{"compound": "CoCO₃", "space_group": "Pnma", "method": "r2SCAN+U", "average Bader charge of Co [e]": 1.49, "average Bader charge of C [e]": 2.39, "average Bader charge of O [e]": -1.29}
{"compound": "tetragonal SrZrO₃", "space_group": "I4/mcm", "method": "r2SCAN meta-GGA", "average Bader charge of Sr [e]": 1.62, "average Bader charge of Zr [e]": 2.65, "average Bader charge of O [e]": -1.42}
{"compound": "Y₃Cu₁₁Si₄", "space_group": "P6₃/mmc", "method": "r2SCAN meta-GGA", "average Bader charge of Y [e]": 1.61, "average Bader charge of Cu [e]": -0.28, "average Bader charge of Si [e]": -0.44}
{"compound": "Mg₂Co₂In", "space_group": "Immm", "method": "r2SCAN meta-GGA", "average Bader charge of Mg [e]": 1.54, "average Bader charge of Co [e]": -1.23, "average Bader charge of In [e]": -0.62}
{"compound": "PaIBr3", "space_group": "C2/m", "method": "r2SCAN+rVV10", "average Bader charge of Pa [e]": 2.25, "average Bader charge of I [e]": -0.50, "average Bader charge of Br [e]": -0.58}
{"compound": "Ti₃Pd₇", "space_group": "C2/m", "method": "r2SCAN meta-GGA", "average Bader charge of Ti [e]": 1.51, "average Bader charge of Pd [e]": -0.65}
{"compound": "Rb₃Y₂PuSe₆", "space_group": "C2/m", "method": "r2SCAN+rVV10", "average Bader charge of Rb [e]": 0.79, "average Bader charge of Y [e]": 1.98, "average Bader charge of Pu [e]": 1.75, "average Bader charge of Se [e]": -1.34}
{"compound": "CaCu₄Zn₈", "space_group": "I4/mmm", "method": "r2SCAN meta-GGA", "average Bader charge of Ca [e]": 1.38, "average Bader charge of Cu [e]": -0.31, "average Bader charge of Zn [e]": -0.02}
{"compound": "Nb₆FeRu₅", "space_group": "C2/m", "method": "r2SCAN meta-GGA", "average Bader charge of Nb [e]": 1.06, "average Bader charge of Fe [e]": -0.52, "average Bader charge of Ru [e]": -1.17}
{"compound": "La₃Ag₃Al₈", "space_group": "Immm", "method": "r2SCAN meta-GGA", "average Bader charge of La [e]": 1.30, "average Bader charge of Ag [e]": -0.98, "average Bader charge of Al [e]": -0.12}
{"compound": "Sc₅Mg₂Ir₂Pd", "space_group": "P4/mbm", "method": "r2SCAN meta-GGA", "average Bader charge of Sc [e]": 1.40, "average Bader charge of Mg [e]": 0.70, "average Bader charge of Ir [e]": -3.13, "average Bader charge of Pd [e]": -2.16}
{"compound": "Cd₂TeO₅", "space_group": "C2/c", "method": "r2SCAN meta-GGA", "average Bader charge of Cd [e]": 1.38, "average Bader charge of Te [e]": 3.43, "average Bader charge of O [e]": -1.24}
{"compound": "K₂Sc₂TiS₆", "space_group": "C2/m", "method": "r2SCAN meta-GGA", "average Bader charge of K [e]": 0.83, "average Bader charge of Sc [e]": 1.87, "average Bader charge of Ti [e]": 1.93, "average Bader charge of S [e]": -1.22}
{"compound": "MgSiO₃", "space_group": "Pna2₁", "method": "r2SCAN meta-GGA", "average Bader charge of Mg [e]": 1.77, "average Bader charge of Si [e]": 3.32, "average Bader charge of O [e]": -1.70}
{"compound": "Au6GaAl2", "space_group": "C2/c", "method": "r2SCAN meta-GGA", "average Bader charge of Au [e]": -0.77, "average Bader charge of Ga [e]": 0.73, "average Bader charge of Al [e]": 1.95}
{"compound": "CoAg₂Zn₅", "space_group": "I4/mmm", "method": "r2SCAN meta-GGA", "average Bader charge of Co [e]": -0.13, "average Bader charge of Ag [e]": -0.23, "average Bader charge of Zn [e]": 0.12}
{"compound": "Cr2Pd6Au", "space_group": "Fmmm", "method": "r2SCAN meta-GGA", "average Bader charge of Cr [e]": 0.97, "average Bader charge of Pd [e]": -0.25, "average Bader charge of Au [e]": -0.43}
{"compound": "CrCmO₄Cl", "space_group": "C2/m", "method": "r2SCAN meta-GGA", "average Bader charge of Cr [e]": 2.22, "Bader partial charge averaged over Cm sites [e]": 2.23, "average Bader charge of Cl [e]": -0.68, "average Bader charge of O [e]": -0.94}
{"compound": "Hf3SbS8", "space_group": "R-3m", "method": "r2SCAN+rVV10", "average Bader charge of Hf [e]": 2.25, "average Bader charge of Sb [e]": 1.54, "average Bader charge of S [e]": -1.03}
{"compound": "SrSnN₂", "space_group": "I4̄2d", "method": "r2SCAN meta-GGA", "average Bader charge of Sr [e]": 1.51, "average Bader charge of Sn [e]": 1.91, "average Bader charge of N [e]": -1.71}
{"compound": "Ca₂Co₃Ga₉", "space_group": "C2/c", "method": "r2SCAN meta-GGA", "average Bader charge of Ca [e]": 1.31, "average Bader charge of Co [e]": -0.54, "average Bader charge of Ga [e]": -0.11}
{"compound": "Ca2Zn(BO3)2", "space_group": "C2/m", "method": "r2SCAN meta-GGA", "average Bader charge of Ca [e]": 1.63, "average Bader charge of Zn [e]": 1.41, "average Bader charge of B [e]": 2.39, "average Bader charge of O [e]": -1.58}
{"compound": "K₃Lu(PO₄)₂", "space_group": "P3̄", "method": "r2SCAN meta-GGA", "average Bader charge of K [e]": 0.87, "average Bader charge of Lu [e]": 2.30, "average Bader charge of P [e]": 3.87, "average Bader charge of O [e]": -1.58}
{"compound": "Mg₆PdAu₂", "space_group": "P3̄m1", "method": "r2SCAN meta-GGA", "average Bader charge of Mg [e]": 1.46, "average Bader charge of Pd [e]": -1.86, "average Bader charge of Au [e]": -3.46}
{"compound": "K₃NaPt₂O₆", "space_group": "C2/m", "method": "r2SCAN meta-GGA", "average Bader charge of K [e]": 0.82, "average Bader charge of Na [e]": 0.86, "average Bader charge of Pt [e]": 1.48, "average Bader charge of O [e]": -1.05}
{"compound": "La₂RuAg", "space_group": "Fm3̄m", "method": "r2SCAN meta-GGA", "average Bader charge of La [e]": 1.26, "average Bader charge of Ru [e]": -1.59, "average Bader charge of Ag [e]": -0.94}
{"compound": "Sn₂SiS₄", "space_group": "P2₁/m", "method": "r2SCAN+rVV10", "average Bader charge of Sn [e]": 1.12, "average Bader charge of Si [e]": 2.70, "average Bader charge of S [e]": -1.23}
{"compound": "Rb₂Cu₂NpTe₄", "space_group": "C2/m", "method": "r2SCAN+rVV10", "average Bader charge of Rb [e]": 0.78, "average Bader charge of Cu [e]": 0.22, "average Bader charge of Np [e]": 1.68, "average Bader charge of Te [e]": -0.91}
{"compound": "CaLaNi₂", "space_group": "Amm2", "method": "r2SCAN meta-GGA", "average Bader charge of Ca [e]": 1.27, "average Bader charge of La [e]": 1.14, "average Bader charge of Ni [e]": -1.21}
{"compound": "HfAgIn", "space_group": "Cmcm", "method": "r2SCAN meta-GGA", "average Bader charge of Hf [e]": 1.07, "average Bader charge of Ag [e]": -0.68, "average Bader charge of In [e]": -0.39}
{"compound": "La₆IrPt₂Br₃", "space_group": "C2/m", "method": "r2SCAN+rVV10", "average Bader charge of La [e]": 1.48, "average Bader charge of Ir [e]": -2.18, "average Bader charge of Pt [e]": -2.05, "average Bader charge of Br [e]": -0.86}
{"compound": "VO₂F", "space_group": "P3₁", "method": "r2SCAN meta-GGA", "average Bader charge of V [e]": 2.39, "average Bader charge of O [e]": -0.86, "average Bader charge of F [e]": -0.68}